Simulation summary

| Compound | System | Functional | Remark | on-site magnetic moment of Ru in the -1 charge state, integrated over the PAW sphere [μ_B] |
|---|---|---|---|---|
| monoclinic zirconium(IV) oxide | point defect Ru_Zr | r2SCAN | the spin is unsure | 0.88 |